DFT results

Q: What does HISS give for C_O with added H near the a-HfO2/a-InGaZnO4 interface (1.0 angstroms inside the InGaZnO4 (amorphous) from interface 2) (remark: one site in one model; one charge is only metastable; the same calculation in HSE06 missed its lab check)?
A: The transition level above valence band of amorphous InGaZnO4 (+1/0) is 4.71 eV.

Task: estimate the r²SCAN on r²SCAN+rVV10 geometries result for a surface O atom (bonded to H and Ta, and to Ta of the adsorbate; level with the adsorbate-free surface's top heavy atom) beside the adsorbed product of the step O-H* + O-Ta(NMe2)4* → (O)2Ta(NMe2)3* + HNMe2 (earlier: Ta(NMe2)5 binds at O-H and loses NMe2 as HNMe2) on amorphous Ta2O5 with 4.7 OH per nm² (coverage 0.79 per nm²) (remark: one small patch, and a learned potential made the glass; the surface is metastable, as it has a lower form; the product may have lower forms).
Answer: Bader charge of O (ground state) -1.29 e and Bader charge of O (with the core hole, counting its charge) -0.89 e